[LAK on r²SCAN geometries] InGaZnO4 quenched into the amorphous state at 3 K ps⁻¹, In atom (bonded to 6 O; 2.50 Å from the defect) at interstitial H (charge -1; as H on metal; nearest metals Zn at 1.6 Å, Zn at 1.9 Å, In at 2.5 Å, Zn at 2.7 Å and In at 2.8 Å) (remark: such values missed their lab check, which had only other elements; a learned potential made the glass; usually not the lowest form at this charge; includes a lasting rearrangement of the glass): ¹¹⁵In C_Q = 217 MHz